Crystal, Space group, System, Functional, Result, experiment
AlB2-type VB2, P6/mmm, -, DFT-PBE, lattice constant a 2.996 Å; lattice constant c 3.029 Å; density 5.116 g/cm³; mean distance to the nearest neighbour 1.920 Å, "a = 2.998, c = 3.055 Å (C32 (AlB2 type)), density 5.1 g/cm³ (hexagonal, X-ray)"
Sr2BiNbO6, Amm2, -, DFT (r2SCAN), formation energy -2.57 eV/atom, -
Zr2TiPtSi4, Pm, -, DFT-PBEsol, volume 16.1 Å³/atom, -
ordered TiSi₀.₅Ge₀.₅, Pmmm, -, DFT-PBE, volume 15.4 Å³/atom, -
2H-silicon carbide, P6₃mc, started as wurtzite, PET-OMat-S (machine-learned potential), bulk modulus 209 GPa, "SiC (β, F-43m): bulk modulus 220 GPa"
HfMoO5, I4mm, at 2.5 GPa, DFT-PBEsol, theoretical band gap 0.99 eV, -
yttrium tantalate, P4̄m2, -, DFT-PBEsol, lowest optical phonon at the zone centre (negative if imaginary) -163.2 cm⁻¹; mean electronic relative permittivity 5.922, -
NbTi₂Si₆, C222, -, MACE-MPA-0 (machine-learned potential), volume 14.3 Å³/atom, -